Formula; Space group; Case; Theory; E_form [eV]
Ti6CuAl5; Cmmm, orthorhombic; neutral Ti-on-Al antisite (Ti_{Al}) (site 2 of 3), relative to the pure elements, supercell of 36 atoms; DFT (PBEsol); 1.16
Bi5SbSe3Te6; -; neutral Se-on-Te antisite (Se_{Te}) (site 4 of 6) in a sheet, relative to the pure elements, supercell of 30 atoms; SevenNet-l3i5 (machine-learned potential); -0.15